| Compound | Symmetry | Case | Theory | Remark | γ_surf [J/m²] |
|---|---|---|---|---|---|
| millerite (NiS) | - | (112̄0) slab, slab thickness = 14.1 Å | PBEsol | - | 0.81 |
| ordered Hf₀.₅Ti₀.₅O₂(001) | P2₁/c | slab thickness = 10.4 Å | MACE-MPA-0 (machine-learned potential) | - | 0.98 |
| In₅GaP₆(101̄0) | P31m | slab thickness = 18.7 Å | PW91 | doubtful: it includes the strain energy of another functional's geometry | 0.54 |
| InTe(010) | C2/m | slab thickness = 6.7 Å | PBE+D3(BJ) | doubtful: it includes the strain energy of another functional's geometry | 0.58 |
| wurtzite BP | P63mc | (10-10) surface, 11.0 Å film | PBE+D3(BJ) | doubtful: it includes the strain energy of another functional's geometry | 1.92 |
| NiCu₂(010) | Immm | slab thickness = 10.6 Å | PET-OMat-S (machine-learned potential) | - | 1.91 |
| CoNiSi₂(001) | P2₁ | slab thickness = 13.3 Å | PET-OMat-S (machine-learned potential) | - | 1.14 |
| GeSc₂Se₂Te₂(010) | Imm2 | slab thickness = 8.5 Å | PET-MAD-S 1.6 (machine-learned potential) | - | 0.29 |
| In₂AlP₂As(112̄0) | P3m1 | slab thickness = 8.3 Å | LDA | doubtful: it includes the strain energy of another functional's geometry | 0.73 |
| cryolite-type Na₃ScCl₆(010) | - | slab thickness = 7.2 Å | PBE | - | 0.21 |
| YSc₂In₂N₅(100) | C2/m | slab thickness = 14.0 Å | SevenNet-l3i5+D3(BJ) (machine-learned potential) | - | 2.06 |
| In2GaAl2P5 | R3m | (11-20) surface, 4.0 Å film | PBE | - | 0.54 |
| SrAl₄(100) | I4/mmm | slab thickness = 4.4 Å | PBEsol | - | 0.96 |
| W₅Mo₂(110) | C2/m | slab thickness = 8.6 Å | PBEsol | - | 3.73 |
| scheelite-type BaWO₄(001) | I4₁/a | slab thickness = 12.9 Å | PBE | - | 0.34 |
| In₂Al₅(100) | C2/m | slab thickness = 8.9 Å | PET-OMat-S (machine-learned potential) | - | 0.72 |